Calculated properties

HSE06 ΔSCF predicts that an O atom (bonded to 2 Si at 1.60 to 1.64 Å with an angle of 156°; 2.4 Å from the defect's centre; 1.5 Å into the amorphous SiO2 from the interface at the N face (000-1) of GaN) at interstitial H (charge +1; 0.1 Å into the amorphous SiO2 from the interface at the N face (000-1) of GaN) in a stack of SiO2/GaN (polar faces) (remark: atoms' shifts narrowly missed their lab check; one small model of the interface) has a core-level O 1s binding-energy shift (relative to the same atom without the defect) of 1.34 eV.
r2SCAN molecular dynamics gives the recoil ejection of GeCl from the surface of Si0.5Ge0.5(100)-(2×1):H, one H per dimer atom, with an Cl areal density of 4.9 nm⁻² replacing H (single trajectory, E_recoil = 7.038 eV, GeCl kicked collectively along the outward normal, 2 Ge–Ge + 1 Ge–Si bonds to the surface, Ge depth 2.06 Å below the top atom, cell area 1.22 nm², 0 K) a force pulling the GeCl back (at 176.79 fs) of 0.74 eV/Å and a force pulling the GeCl back (at 227.39 fs) of 0.28 eV/Å.
PBEsol on HSE06 geometries gives the complex formed by Ge replacing Si and a Li interstitial in low quartz (SiO2) (charge 0, spin 1/2, about C1 symmetry, nucleus: O with 1 Si at 1.61 Å, 1 Li at 1.87 Å and 1 Ge at 1.88 Å, 1.88 Å from the atom with the most spin) (remark: this charge is never the stable one) an isotropic ¹⁷O hyperfine coupling a of -32.2 MHz, an axial ¹⁷O hyperfine coupling b (A∥ = a + 2b) of -2.31 MHz, a quadrupole coupling eQVzz/h of ¹⁷O of -5.45 MHz and a net spin on the atom (in its Voronoi cell) of 0.016 electrons.
HSE06 ΔSCF on r2SCAN+rVV10 geometries gives a Cl atom (bonded to Si, and to Hf of the surface; Cl-Si 2.37 Å, Cl-surface Hf 2.70 Å; one of 2 alike) of intact adsorbed Si2Cl6 on pristine (-111) facet of m-HfO2 (coverage = 0.76/nm2) (remark: not checked against measurements; at best metastable, as a reacted form is lower) a core-level Cl 2p3/2 binding-energy shift (relative to Cl bonded to Si in gaseous Si2Cl6) of -2.79 eV.
HISS predicts that Os on Ti's site in tetragonal SrTiO3 (space group I4/mcm) (net spin 1 μB at charge -1 and 0 μB at charge -2) (remark: depends on the cell's size; may include a distortion of the host itself; this method missed its lab check) has a transition level above valence band (-1/-2) of 3.79 eV and a transition level below conduction band (-1/-2) of 0.27 eV.
r2SCAN+rVV10 with HSE06 band edges gives vanadium replacing Sb in stibnite Sb2S3 (space group Pnma, orthorhombic) (Wyckoff position 4c, coordinated by 5 S at an average distance of 2.70 Å) (remark: this method missed its lab check on levels) a zero phonon line (electron capture at charge +1) of 1.07 eV, a relaxation energy (electron capture at charge +1) of 0.54 eV, a mean phonon energy (electron capture at charge +1) of 30 meV, a lower bound on the Huang Rhys factor (electron capture at charge +1) of 17.8, a classical barrier to nonradiative capture (electron capture at charge +1) of 0.13 eV and an emission width at 300 K (electron capture at charge +1) of 0.41 eV.
r2SCAN predicts that an O atom (bonded to 4 In; 3.11 Å from the defect) at interstitial H (charge -1; as H on metal; nearest metals In at 1.8 Å, In at 2.1 Å, In at 2.3 Å, In at 2.8 Å and In at 3.5 Å) in a-InGaO (In:Ga = 3:1) (remark: not checked against measurements; a learned potential made the glass; usually not the lowest form at this charge; without the cell's charged background, about 0.2 eV higher per unit of positive charge; with the core hole its sign may differ) has an initial-state O 1s binding-energy shift (relative to its element's mean in the defect-free film) of 0.18 eV and an initial-state O 1s binding-energy shift (relative to the same atom without the defect) of -0.10 eV.
r2SCAN+rVV10 predicts that the band of the bend of OH bonded to Ga (one mode per cell) at the reacting site after the step O-Si(SiCl3)Cl2* + H2O → O-Si(SiCl3)Cl(OH)* + HCl (earlier: Si2Cl6 binds at O-H and loses Cl as HCl; SiCl3 = trichlorosilyl) on amorphous InGaZnO4 with a surface OH density of 6.9 nm⁻² (A_cell = 1.2 nm²) (remark: not checked against measurements; one small patch, and a learned potential made the glass; the product may have lower forms) has an infrared intensity (per cell, field normal to the surface) of 4.3 km/mol.
r2SCAN+rVV10 gives Ti(NMe2)4 adsorbed on W(110), with half a layer of O in threefold hollows (2×1) (coverage 0.88 per nm², reacted: split into TiC6H18N3 (on O and W) and C2H6N (on W), 1 Ti-N bond opened) (remark: not checked against measurements; other products may be lower) a reactive adsorption energy from the gas (negative if exothermic) of -2.84 eV.
PBEsol (partly with r2SCAN force constants) + T-matrix and Boltzmann transport predicts that Cr replacing Ga in corundum-type Ga2O3 (1×10^20 uncharged defects per cm³, each with 3 unpaired electrons) (remark: the same calculation in r2SCAN missed its lab check; leaves out scattering by the defect's spin or reorientation) has a mean phonon-defect scattering rate (1.5 THz) of 0.17 ns⁻¹, a mean phonon-defect scattering rate (2 THz) of 0.54 ns⁻¹, a mean phonon-defect scattering rate (3 THz) of 3.1 ns⁻¹, a mean phonon-defect scattering rate (4 THz) of 14 ns⁻¹, a mean phonon-defect scattering rate (6 THz) of 31 ns⁻¹ and a mean phonon-defect scattering rate (8 THz) of 29 ns⁻¹.
RPBE on r2SCAN+rVV10 geometries gives a shorted capacitor of polar (Pca21) Hf0.5Zr0.5O2 (001) between RuAl(110) electrodes (8 cation planes thick, ordered alloy, CsCl-type RuAl strained to fit the film, abrupt single-domain model, polarization counted from cubic fluorite, with 1/2 N added for each outermost cation at its top interface, polarized away from the top interface) (remark: not checked against measurements) a shift of the top interface's electron barrier from the stoichiometric interface's of 0.11 eV.
DD-PBE0 + transition-state theory with r2SCAN prefactors gives missing oxygen atom in amorphous In-Hf-Zn oxide with In, Hf and Zn in the atomic ratio 3:1:2 (per-site values, averaged) (remark: a learned potential made the glass; not checked against measurements; leaves out hops that are too fast for the theory, which lowers the mean) a log10 of the lowest-barrier hop's rate per second (charge +2, the vacancy moves, at 250 °C) of 7.4 and a log10 of the lowest-barrier hop's rate per second (charge +2, the vacancy moves, at 400 °C) of 8.6.
HSE06 on r2SCAN geometries gives AlSb (F-43m) with C on 3.12% of the Al sites (5.4×10²⁰ cm⁻³) (periodic array of neutral dopants, at the undoped r2SCAN+rVV10 lattice, no spin-orbit coupling) (remark: not checked against measurements) a shift of the valence band edge on doping (aligned at the host's cores) of 0.011 eV, a spectral weight kept by the valence band edge of 97 %, a share of the valence band edge on C of 0.6 %, a spin splitting of the valence band edge (minority minus majority) of 0.013 eV, a shift of the conduction band edge on doping (aligned at the host's cores) of -0.005 eV and a spectral weight kept by the conduction band edge of 78 %.
HSE06 predicts that Nb on Al's site in AlSb (space group F-43m) (remark: spin-orbit coupling matters here, and is left out; less sure for a partly filled d or f shell; a charge may not be stable) has a transition level above valence band (+1/0) of 0.07 eV, a transition level below conduction band (+1/0) of 1.68 eV, a transition level above valence band (-1/-2) of 1.67 eV and a transition level below conduction band (-1/-2) of 0.09 eV.
LDA predicts that zinc blende Al0.75Sc0.25N with Ca on 4.17% of the cation sites and O on 4.17% of the anion sites (stress-free, one quasi-random Al34Sc12Ca2N46O2 cell) (remark: not checked against measurements) has an energy relative to the wurtzite phase of 112.9 meV per formula unit.
r2SCAN+rVV10 gives the band of the Si-N stretch of NH2 bonded to Si (3 modes per cell) at the reacting site before the step N-H* + Ru(EtCp)(dmpd) → N-Ru(EtCp)* + Hdmpd (dmpd = 2,4-dimethylpentadienyl) on (0001) surface of β-Si3N4 bearing 6.0 NH2 and 6.0 NH per square nanometer (A_cell = 1.5 nm²) (remark: not checked against measurements) an infrared intensity (per cell, field normal to the surface) of 69 km/mol.
r2SCAN+rVV10 predicts that a Cl atom (bonded to In of the surface) of reacted HCl (split into Cl (on In) and H (on As)) on bare In0.5Ga0.5As(110) (coverage 0.69 per nm²) (remark: the alloy is an ordered stand-in; other products may be lower) has a bond length Cl-In (to the surface) of 2.42 Å and a height above the adsorbate-free surface's top heavy atom of 1.3 Å.
BEEF-vdW on rev-vdW-DF2 geometries predicts that an ordered monolayer of the carboxylic acid C12H22O2 (R-COOH → RCOO* + ½ H2, R = undec-10-enyl) on unmodified ruthenium (0001) (remark: this kind of calculation missed its lab check) has a packing density with the lowest energy per molecule (out of 3.97, 4.54 and 5.29) of 3.97 molecules/nm².
transition-state theory on rev-vdW-DF2 with r2SCAN+rVV10's prefactor predicts that an isolated In adatom on F-passivated Si(111) with one F per top-layer Si atom (remark: the same calculation in r2SCAN+rVV10 missed its lab check on barriers; an idealized termination; only a scale, as the barrier is under 3 kT) has a rate per path of hopping in the easiest direction (100 °C) of 5.8e+10 s⁻¹, a rate per path of hopping in the easiest direction (250 °C) of 1.4e+11 s⁻¹ and a rate per path of hopping in the easiest direction (400 °C) of 2.2e+11 s⁻¹.
LAK on r2SCAN geometries gives a Zn atom (bonded to 4 O; 3.63 Å from the defect) at an O vacancy holding one H (charge +1; as H on metal; the missing O was bonded to 1 In and 3 Zn; nearest metals Zn at 1.8 Å, Zn at 1.8 Å, Zn at 2.0 Å, In at 2.4 Å and Ga at 3.6 Å) in amorphous InGaZnO_x (In/Ga/Zn molar ratio 1/1/4) (remark: such values missed their lab check; a learned potential made the glass) a quadrupole coupling C_Q of ⁶⁷Zn of 16.8 MHz.
PBEsol predicts that Cl migration along the Σ9 (221)[1-10] symmetrical tilt grain boundary in fcc Ir (remark: the same calculation in r2SCAN missed its lab check) has a migration barrier of the pair of substitutional Cl and a vacancy on Ir sites (along [1-10]) of 2.19 eV, a migration barrier of the pair of substitutional Cl and a vacancy on Ir sites (along [11-4]) of 2.55 eV, a migration barrier of the Cl interstitial or interstitialcy (along [1-10]) of 0.57 eV and a migration barrier of the Cl interstitial or interstitialcy (along [11-4]) of 3.01 eV.
ωB97M-V/SMD//B3LYP-D4 gives H3PO4 attack on a Si(OH)3-OSi(OH)3 cluster representing SiO2 with Si–O bond rupture in aqueous medium (explicit solvation by 3 further H2O, 1 mol dm⁻³ etchant, by an associative mechanism) (remark: this method missed its lab check) a Gibbs energy of the reactant complex relative to the separated reactants (25 °C) of 4.3 kJ/mol.
r2SCAN+rVV10 gives an In monomer on bare GaN(10-10) a distance to the nearest N atom (at its lowest site) of 2.30 Å, a height above the clean surface's outermost atom (at its lowest site) of 2.03 Å, a Bader charge (at its lowest site) of 0.46 e and a magnitude of its Hirshfeld spin moment (at its lowest site) of 0.43 μB.
LAK on r2SCAN geometries gives an In atom (bonded to 5 O; to 6 O without the defect; 3.11 Å from the defect) at interstitial H (charge +1; as a hydroxyl; nearest metals Ga at 2.4 Å, Ga at 2.5 Å, Ga at 2.5 Å, Zn at 2.6 Å and In at 3.1 Å) in amorphous InGaZnO_x (In/Ga/Zn molar ratio 1/3/2) (remark: such values missed their lab check, which had only other elements; a learned potential made the glass) a quadrupole coupling C_Q of ¹¹⁵In of -357 MHz.